Calculated properties

| crystal | symmetry | system | functional | average volume per atom [A^3/atom] |
|---|---|---|---|---|
| ZnGaF5 | Immm, #71 | uniaxial [100] strain of -1.5% | PET-MAD-S 1.6+D3(BJ) (machine-learned potential) | 12 |
| Ta2NbRe4 | C2/m, #12 | - | optB86b-vdW | 16 |
| BaSCl | C2/m, #12 | - | DFT-r2SCAN | 30 |
| HfTi4N5 | I4/mmm, #139 | uniaxial [110] strain of +2.25% | DFT-HSE06 | 10 |
| CrZrTaC3 | Imm2, #44 | - | SevenNet-0 (machine-learned potential) | 11 |
| InMn4NiSe8 | F-43m, #216 | - | DFT-PBEsol | 20 |
| Cr4GeC2As | P-6m2 | - | DFT-r2SCAN | 12 |
| Mo3AsP2 | R32, #155 | ordered R32 structure with 67% unlike-atom pairs | PET-MAD-S 1.6 (machine-learned potential) | 15 |